DFT results

compound	space group	functional	result
Ca2PtAu3Ge4	P-4m2, No. 115	r2SCAN	minimum Au–Ge interatomic distance 2.49 Å; minimum Pt–Ge interatomic distance 2.56 Å; minimum Ca–Ge interatomic distance 3.33 Å
cesium thorate	C2/m, No. 12	r2SCAN shifted to the HSE06 gap	n (λ = 589 nm, E nearly ⊥ ab) 1.89; n(589 nm) at 3° from the a axis 1.91; n_b(589 nm) 1.92
NiRhPd	I4mm, No. 107	r2SCAN	free-carrier plasma energy without interband screening 6.54 eV; lowest bare plasma energy over all polarisations 5.63 eV; lowest plasmon frequency 8.21 eV; localized surface plasmon resonance quality factor −ε_1/ε_2 at 633 nm 0.81; solar absorptance at zero transmittance 24 %; luminous transmittance of a 10 nm thick film 17 %
CaAu4Si	Cmcm, No. 63	r2SCAN	formation energy from the elements -0.39 eV atom⁻¹
Zr2GeTe	R3m	r2SCAN	interband contribution to ε_2 at 0.5 eV 66; interband contribution to ε_2 at 0.75 eV 46; interband contribution to ε_2 at 1 eV 30; interband contribution to ε_2 at 1.25 eV 21; interband contribution to ε_2 at 1.5 eV 19; interband contribution to ε_2 at 2 eV 17
C12H18FeO6Sn	P-1	r2SCAN+rVV10	volume 10.2 Å³ per atom
NaYVO4F	C2/m	r2SCAN	ΔE(VB1–VB2) 0.00 eV
Ni15AlGe4	P4/mmm, No. 123	r2SCAN	3d orbital population per Ni atom (occupied states) 8.9; DOS-weighted average of E − E_F over occupied Ni 3d states -2.03 eV; 3p orbital population per Al atom (occupied states) 2.4; DOS-weighted average of E − E_F over occupied Al 3p states -4.36 eV; 4s orbital population per Ge atom (occupied states) 1.5; DOS-weighted average of E − E_F over occupied Ge 4s states -9.79 eV